Relaxed structures from a DFT study of Mn on Zr's site at the coherent twin boundary through the cations on (111) in ZrN (Fm-3m)

They can include metastable forms and reference structures, such as a clean host or a free molecule. Learned potentials proposed many of the starting structures, and made any amorphous part.

A guest at one site (MnN126Zr125, net moment 4.5 μB), relaxed in r2SCAN:
252
Lattice="9.7285 0 0 -4.8643 8.4252 0 0 0 37.2119" pbc="T T T"
Mn 1.621 0.936 1.252
Zr 4.841 0.936 1.279
Zr 8.13 0.936 1.279
Zr 0.011 3.725 1.279
Zr 3.231 3.725 1.279
Zr 6.486 3.745 1.276
Zr -1.633 6.573 1.279
Zr 1.621 6.553 1.259
Zr 4.876 6.573 1.279
N -0.004 1.874 2.594
N 3.247 1.874 2.594
N 6.486 1.866 2.574
N -1.616 4.684 2.574
N 1.621 4.681 2.583
N 4.859 4.684 2.574
N -3.243 7.485 2.594
N 0 7.489 2.583
N 3.242 7.489 2.583
Zr 0.015 0.009 3.879
Zr 3.228 0.009 3.879
Zr 1.621 2.791 3.879
Zr 4.9 2.829 3.92
Zr 8.072 2.829 3.92
Zr 0.002 5.618 3.898
Zr 3.24 5.618 3.898
Zr 6.486 5.576 3.92
Zr 1.621 8.422 3.898
N 1.621 0.936 5.249
N 4.854 0.933 5.247
N 8.117 0.933 5.247
N 0.008 3.737 5.247
N 3.235 3.737 5.247
N -1.624 6.563 5.247
N 4.867 6.563 5.247
N 6.486 3.745 5.288
N 1.621 6.553 5.252
Zr 0.002 1.871 6.563
Zr 3.241 1.871 6.563
Zr 6.486 1.88 6.56
Zr -1.628 4.677 6.56
Zr 1.621 4.686 6.565
Zr 4.871 4.677 6.56
Zr -3.243 7.492 6.563
Zr 0.005 7.486 6.565
Zr 3.238 7.486 6.565
N 0 0 7.838
N 3.243 0 7.838
N 6.486 0.001 7.842
N -1.62 2.807 7.843
N 1.621 2.809 7.838
N 4.863 2.807 7.843
N -3.243 5.619 7.843
N -0.001 5.616 7.842
N 3.244 5.616 7.842
Zr 1.621 0.936 9.243
Zr 4.864 0.936 9.242
Zr 8.107 0.936 9.242
Zr 0 3.745 9.242
Zr 3.242 3.745 9.242
Zr 6.486 3.745 9.249
Zr -1.621 6.553 9.242
Zr 1.621 6.553 9.245
Zr 4.864 6.553 9.242
N 3.244 -0.001 10.646
N 6.486 0 10.646
N 9.728 -0.001 10.646
N -1.62 2.808 10.646
N 1.621 2.81 10.646
N 4.863 2.808 10.646
N -3.243 5.618 10.646
N 0 5.617 10.646
N 3.243 5.617 10.646
Zr 0 1.872 11.926
Zr 3.243 1.872 11.926
Zr 6.486 1.872 11.927
Zr -1.621 4.681 11.927
Zr 1.621 4.681 11.929
Zr 4.864 4.681 11.927
Zr -3.243 7.489 11.926
Zr 0 7.489 11.929
Zr 3.243 7.489 11.929
N 1.621 0.936 13.234
N 4.864 0.937 13.235
N 8.107 0.937 13.235
N -0.001 3.744 13.235
N 3.244 3.744 13.235
N 6.486 3.745 13.234
N -1.622 6.552 13.235
N 1.621 6.553 13.235
N 4.865 6.552 13.235
Zr 0 0 14.586
Zr 3.242 0 14.586
Zr 6.486 -0.001 14.587
Zr -1.622 2.809 14.587
Zr 1.621 2.808 14.586
Zr 4.865 2.809 14.587
Zr -3.243 5.616 14.587
Zr 0.001 5.617 14.587
Zr 3.242 5.617 14.587
N 0 1.872 15.909
N 3.243 1.872 15.909
N 6.486 1.872 15.909
N -1.621 4.681 15.909
N 1.621 4.681 15.91
N 4.864 4.681 15.909
N -3.243 7.489 15.909
N 0 7.489 15.91
N 3.243 7.489 15.91
Zr 1.621 0.936 17.222
Zr 4.864 0.936 17.221
Zr 8.107 0.936 17.221
Zr 0 3.744 17.221
Zr 3.243 3.744 17.221
Zr 6.486 3.745 17.221
Zr -1.622 6.553 17.221
Zr 1.621 6.553 17.222
Zr 4.864 6.553 17.221
N 0 0 18.55
N 3.243 0 18.55
N 6.486 0 18.551
N -1.622 2.809 18.551
N 1.621 2.808 18.55
N 4.865 2.809 18.551
N -3.243 5.616 18.551
N 0 5.617 18.551
N 3.243 5.617 18.551
Zr 0 1.872 19.88
Zr 3.243 1.872 19.88
Zr 6.486 1.872 19.88
Zr -1.622 4.681 19.88
Zr 1.621 4.68 19.88
Zr 4.864 4.681 19.88
Zr -3.243 7.489 19.88
Zr -0.001 7.489 19.88
Zr 3.243 7.489 19.88
N 1.621 0.936 21.193
N 4.864 0.936 21.193
N 8.107 0.936 21.193
N 0 3.745 21.193
N 3.243 3.745 21.193
N 6.486 3.745 21.193
N -1.621 6.553 21.193
N 1.621 6.553 21.193
N 4.864 6.553 21.193
Zr 0 0 22.514
Zr 3.243 0 22.514
Zr 6.486 0.001 22.514
Zr -1.621 2.808 22.514
Zr 1.621 2.809 22.514
Zr 4.864 2.808 22.514
Zr -3.243 5.617 22.514
Zr -0.001 5.616 22.514
Zr 3.243 5.616 22.514
N 0 1.872 23.866
N 3.243 1.872 23.866
N 6.486 1.872 23.866
N -1.622 4.681 23.866
N 1.621 4.681 23.866
N 4.864 4.681 23.866
N -3.243 7.489 23.866
N 0 7.489 23.866
N 3.243 7.489 23.866
Zr 1.621 0.936 25.174
Zr 4.864 0.936 25.175
Zr 8.107 0.936 25.175
Zr 0 3.744 25.175
Zr 3.243 3.744 25.175
Zr 6.486 3.745 25.174
Zr -1.622 6.553 25.175
Zr 1.621 6.553 25.173
Zr 4.865 6.553 25.175
N 0 0 26.456
N 3.243 0 26.456
N -1.621 2.808 26.455
N 1.621 2.808 26.456
N 4.864 2.808 26.455
N -3.243 5.617 26.455
N 0.001 5.617 26.456
N 3.242 5.617 26.456
N 1.621 8.424 26.456
Zr 0 1.872 27.858
Zr 3.243 1.872 27.858
Zr 6.486 1.872 27.859
Zr -1.622 4.681 27.859
Zr 1.621 4.681 27.858
Zr 4.864 4.681 27.859
Zr -3.243 7.489 27.858
Zr 0 7.489 27.858
Zr 3.243 7.489 27.858
N 0 0 29.262
N 3.243 0 29.262
N 6.486 0.002 29.261
N -1.622 2.809 29.259
N 1.621 2.809 29.262
N 4.865 2.809 29.259
N -3.243 5.616 29.259
N -0.001 5.616 29.261
N 3.244 5.616 29.261
Zr 1.621 0.936 30.542
Zr 4.864 0.939 30.538
Zr 8.108 0.939 30.538
Zr -0.002 3.742 30.538
Zr 3.245 3.742 30.538
Zr 6.486 3.745 30.546
Zr -1.625 6.552 30.538
Zr 1.621 6.553 30.53
Zr 4.867 6.552 30.538
N 6.486 1.869 31.846
N -1.618 4.682 31.846
N 1.621 4.682 31.846
N 4.861 4.682 31.846
N 0.001 7.488 31.846
N 3.242 7.488 31.846
N 0 1.872 31.851
N 3.243 1.872 31.851
N -3.243 7.489 31.851
Zr 0.001 0.001 33.205
Zr 3.241 0.001 33.205
Zr 6.486 0.004 33.204
Zr -1.622 2.809 33.201
Zr 1.621 2.807 33.205
Zr 4.865 2.809 33.201
Zr -3.243 5.616 33.201
Zr -0.004 5.615 33.204
Zr 3.247 5.615 33.204
N 1.621 0.936 34.526
N 4.856 0.938 34.527
N 8.115 0.938 34.527
N 0.002 3.737 34.527
N 3.24 3.737 34.527
N 6.486 3.745 34.527
N -1.627 6.559 34.527
N 1.621 6.553 34.492
N 4.87 6.559 34.527
Zr 6.486 1.867 35.834
Zr -1.617 4.683 35.834
Zr 1.621 4.705 35.809
Zr 4.86 4.683 35.834
Zr 0.021 7.477 35.809
Zr 3.222 7.477 35.809
Zr 0.01 1.867 35.851
Zr 3.233 1.867 35.851
Zr -3.243 7.5 35.851
N 6.486 0.004 37.163
N -1.621 2.808 37.161
N 1.621 2.821 37.151
N 4.864 2.808 37.161
N -3.243 5.617 37.161
N -0.004 5.615 37.163
N 3.246 5.615 37.163
N -1.611 8.419 37.151
N 4.854 8.419 37.151
